Simulation summary

| Crystal | Symmetry | Case | Method | Result |
|---|---|---|---|---|
| Cu2CdGeSe3S | Cm | at 300 K | r2SCAN | lattice component of thermal conductivity (κ_l) 4.0 W/(m K); lattice thermal conductivity κ_pure of isotopically pure material 4.1 W/(m K); lattice thermal conductivity of a polycrystal with 100 nm grains 1.7 W/(m K); lattice component of thermal diffusivity 2.3 mm²/s; volumetric heat capacity at constant volume 1.76 MJ/(m³ K); heat-capacity-weighted phonon–phonon linewidth in per cent of frequency 3.6 |
| GeS4Sc5 | I4/m | - | r2SCAN | temperature coefficient of resistance (TCR) at 300 K 0.38 % per K; electrical resistivity at 77 K 2.8 μΩ cm; resistivity of a 8 nm nanowire along the most favorable of the three axes at 300 K 34 μΩ cm; current-weighted MFP at 300 K 5.8 nm; Drude momentum relaxation time at 300 K 8.6 fs; electronic thermal conductivity κ_e at 300 K estimated using the Wiedemann-Franz law 30 W/(m K) |
| AlCa6N5 | P63/mcm | - | r2SCAN | mean energy of the longitudinal polar phonons 56 meV |
| Cu4HfS4 | I-42m | for T = 300 K | r2SCAN | cutoff frequency for 50% of the phonon heat transport in 100 nm grains 41 cm⁻¹; cutoff frequency for 90% of the phonon heat transport in 100 nm grains 109 cm⁻¹ |